Calculated properties

Task: estimate the DFT (PBE) result for Bi2YGd (space group R-3m).
Answer: formation enthalpy -0.9 eV/atom

Task: estimate the PET-OMat-S (machine-learned potential) result for Pd2EuGe2 (space group P4/nmm).
Answer: formation enthalpy -0.7 eV/atom

Q: What does DFT (PBEsol) give for Sn2Mn3V3 (space group P-6m2)?
A: The formation enthalpy is 0.0 eV/atom.

Q: What does SevenNet-l3i5 (machine-learned potential) give for Co8AlMo2Ti (space group P3m1)?
A: The formation enthalpy is -0.2 eV/atom.

Q: What does r2SCAN meta-GGA give for Pt3Rh3Hf2B2 (space group P4mm) (remark: doubtful: it includes the strain energy of another functional's geometry)?
A: The formation enthalpy is -0.7 eV/atom.

Task: estimate the PET-OMat-S (machine-learned potential) result for GaGeSbTe4 (space group I-4m2).
Answer: formation enthalpy 0.0 eV/atom

Q: What does DFT (PBEsol) give for Ge7SnS4Se4 (space group Cmmm)?
A: The formation enthalpy is -0.3 eV/atom.

Q: What does DFT (PBEsol) give for NiHfGe2Si2 (space group F222) (remark: doubtful: it includes the strain energy of another functional's geometry)?
A: The formation enthalpy is -0.1 eV/atom.